Calculated properties

At the HSE06-D3(BJ)//r²SCAN+rVV10 level, the etch step (*Ge)GeHCl2 + H2O(g) → *GeH + GeHCl2(OH)(g) (H2O breaking the last Ge-Ge back bond) on H-terminated Ge(111) (one H per surface Ge atom) (1.25 nm² cell) (remark: its k-points omit Γ, so the gap may be too wide) shows a lowest unoccupied level of the slab (after the step, with any gaseous product gone, relative to vacuum) of -3.05 eV.